According to optB88-vdW, titanium zirconium oxide (TiZr2O6) (C222) has a formation energy of -3.33 eV atom⁻¹.
According to GGA-PBEsol, HfZr2NbO8 (Pmm2) (+2% biaxial strain in the (001) plane) has an elastic strain energy of 15.07 meV per atom and a mean in-plane stress σ∥ (positive = tensile) of 11.19 GPa.
At the GGA-PBE level, manganese phosphide (Mn2P) (P-62m) (in the ferromagnetic phase) shows a formation energy of -0.54 eV atom⁻¹.
According to r²SCAN, indium gallium aluminum oxide (InGaAl2O6) (R3) (uniaxial [0001] strain of +2%) has a strain averaged over the two transverse directions of -0.402 %.
At the PET-OMat-S (machine-learned potential) level, ordered Ta0.5Nb0.5C (P-6m2) shows a modulus of rigidity (Hill average) of 104.1 GPa, an aggregate Young's modulus Y (VRH) of 276.9 GPa, a C11 of 434.9 GPa, a C12 of 180.2 GPa, a C13 of 155.2 GPa and a C33 of 613.5 GPa.
According to AM05, calcium phosphide (Ca3P2) (P-3m1) (uniaxial [11-20] strain of +2%) has a hole conductivity effective mass (directional harmonic mean) of 0.372 m0.
At the GGA-PBEsol level, AuSbO2 (P3m1) shows a V/N of 16.3 Å3/atom.
At the r²SCAN level, zirconium vanadium carbide (ZrV4C3) (P63/mmc) (at p = 5 GPa) shows an a-axis lattice constant of 2.919 angstrom, a lattice constant c of 23.94 angstrom, a density of 6.223 g/cm3, a mean distance to the closest neighbouring atom of 2.137 angstrom and a mean Zr-site bond distance (CN = 12) of 2.966 angstrom.
According to GGA-PBEsol, zinc tin oxide (Zn2Sn3O8) (P63mc) (under biaxial strain of -3% in the (0001) plane) has an a-axis lattice constant of 6.080 angstrom, a lattice constant c of 9.631 angstrom, a density of 6.623 g/cm3, a mean distance to the closest neighbouring atom of 2.007 angstrom, a shortest center-to-vertex distance in the O coordination polyhedron of 1.963 angstrom and a maximum distance from O to its first-shell neighbors of 2.232 angstrom.
According to MACE-MPA-0 (machine-learned potential), indium sodium oxide (InNaO) (P4/mmm) has a C44 of 31.78 GPa, a Poisson's ratio (Hill) of 0.244, a longitudinal acoustic velocity (polycrystalline average) of 4.691 km/s, a vt (polycrystal) of 2.730 km/s and a θD^el of 352.5 K.
At the GGA-PBEsol level, RuNi3Ge2Si2 (Pm) (under biaxial strain of -1% in the (001) plane) shows a near-Fermi-level density of states (DOS, window half-width ≈ 0.2 eV) of 0.244 states/eV per atom, an elastic strain energy of 2.482 meV per atom and a mean in-plane stress σ∥ (positive = tensile) of -3.028 GPa.
According to PET-OMat-S (machine-learned potential), ordered Hf0.75Ti0.25W2 (R3m) (uniaxial [0001] strain of -1.6%) has an elastic strain energy of 3.887 meV per atom and an axial stress under uniaxial loading (tensile positive) of -4.269 GPa.
In experiments on CuInSe2 (I-42d), the density is 5.75 g/cm³. According to GGA-PBEsol, copper indium selenide (CuInSe2) (P3m1) has an a-axis lattice constant of 4.068 angstrom, a lattice constant c of 6.723 angstrom, a density of 5.795 g/cm3, a mean distance to the closest neighbouring atom of 2.450 angstrom, a shortest center-to-vertex distance in the Se coordination polyhedron of 2.389 angstrom and a maximum distance from Se to its first-shell neighbors of 2.666 angstrom.
At the PBE+D3(BJ) level, tantalum ruthenium sulfide (Ta4RuS8) (P-3m1) (under biaxial strain of -1.5% in the (0001) plane) shows an a-axis lattice constant of 3.274 angstrom, a lattice constant c of 23.69 angstrom, a density of 8.164 g/cm3, a mean distance to the closest neighbouring atom of 2.438 angstrom, a shortest center-to-vertex distance in the Ru coordination polyhedron of 2.374 angstrom and a maximum distance from Ru to its first-shell neighbors of 2.374 angstrom.
In the lab, CdTe (F-43m) shows a Debye temperature of 162 K. In the lab, CdTe (zincblende, F-43m) shows a Poisson's ratio of 0.41, a longitudinal speed of sound of 3.4 km/s (300 K) and a transverse speed of sound of 1.7 km/s (300 K). According to bond-order (force field), wurtzite CdTe (P63mc) has a C44 of 14.08 GPa, a Poisson's ratio (Hill) of 0.313, a longitudinal acoustic velocity (polycrystalline average) of 3.152 km/s, a vt (polycrystal) of 1.643 km/s and a θD^el of 168.8 K.
As measured, SiO2 (amorphous) has an electron mass of 0.5 m_e (film, tunnelling effective mass, thermally grown thin oxide, Fowler-Nordheim tunnelling). At the revPBE level, alpha-quartz SiO2 (P3121) (-2.4% biaxial strain in the (0001) plane) shows an average electron effective mass of 0.50 m0.